{"formula": "ZrTi4N", "sg": "C2/c", "case": "(100) surface, ending in half a plane of Zr over Ti", "xc": "r²SCAN", "E_surf [J m⁻²]": 2.12}
{"formula": "B1 zinc oxide(210) surface", "case": "ZnO-terminated, with ZnO beneath", "xc": "r²SCAN", "E_surf [J m⁻²]": 1.28}
{"formula": "ilmenite-type magnesium metasilicate(0001) surface", "case": "Mg-terminated, with 3 O beneath", "xc": "r²SCAN", "E_surf [J m⁻²]": 1.22}
{"formula": "orthorhombic chromium(II) oxide(221) surface", "sg": "No. 66", "case": "terminated by half a plane of Cr, with O beneath", "xc": "r2SCAN+U", "E_surf [J m⁻²]": 1.22}
{"formula": "CsCl-type ScPt(110) surface", "case": "ScPt-terminated, with ScPt beneath", "xc": "r²SCAN", "E_surf [J m⁻²]": 1.27}
{"formula": "monoclinic Sc6C2NS3(10-1) surface", "sg": "No. 12", "case": "terminated by 3 Sc, with C2NS3 beneath", "xc": "r²SCAN", "E_surf [J m⁻²]": 0.96}
{"formula": "rhombohedral LaIr3Si7(0001) surface", "sg": "No. 167", "case": "terminated by half a plane of La, with 3 Si beneath", "xc": "r²SCAN", "E_surf [J m⁻²]": 1.70}
{"formula": "monoclinic ordered Sr0.2Ca0.8Se(010) surface", "sg": "No. 12", "case": "SrCa4Se5-terminated, with SrCa4Se5 beneath", "xc": "r2SCAN+rVV10", "E_surf [J m⁻²]": 0.99}
{"formula": "γ-lithium phosphate(310) surface", "case": "terminated by 2 Li (out of Li6P2O4), with O, O, Li4P2O4 (out of Li6P2O4) and O beneath", "xc": "r²SCAN", "E_surf [J m⁻²]": 0.61}
{"formula": "hexagonal ThCoGa(10-10) surface", "sg": "No. 189", "case": "Th-terminated, with Co beneath", "xc": "r²SCAN", "E_surf [J m⁻²]": 1.58}
{"formula": "hexagonal Ba3Ir(CN)3(11-20) surface", "sg": "No. 176", "case": "terminated by N (out of BaN), with Ba, N, C, Ba (out of BaN) and BaCN beneath", "xc": "r²SCAN", "E_surf [J m⁻²]": 0.53}
{"formula": "monoclinic CH3NH3AsO2·H2O(101) surface", "sg": "No. 4", "case": "terminated by 2 H, with O beneath", "xc": "r2SCAN+rVV10", "E_surf [J m⁻²]": 0.26}
{"formula": "tetragonal Nb5S2(001) surface", "sg": "No. 139", "case": "S-terminated, with Nb beneath", "xc": "r2SCAN+rVV10", "E_surf [J m⁻²]": 0.36}
{"formula": "Ni3B", "sg": "Pnma", "case": "(100) surface, ending in Ni over B", "xc": "r²SCAN", "E_surf [J m⁻²]": 2.88}
{"formula": "SrRh2Ge2", "sg": "I4/mmm", "case": "(101) surface, ending in half a plane of Sr over Rh", "xc": "r²SCAN", "E_surf [J m⁻²]": 1.40}
{"formula": "orthorhombic Sr10Al4Si6O(001) surface", "sg": "No. 71", "case": "terminated by 2 Sr, with Sr beneath", "xc": "r²SCAN", "E_surf [J m⁻²]": 0.46}